crystal & space group & functional & result \\
\hline
Al1 Ga1 La1 Zn2 & Imm2 & DFT-r2SCAN & ΔE$_{f}$ -0.55 eV/atom \\
Ir1 Ni5 Ta1 Ti1 & Pmm2 & PET-OMat-S (machine-learned potential) & lowest optical phonon frequency at Γ (imaginary shown as negative) 117.8 cm^-1 \\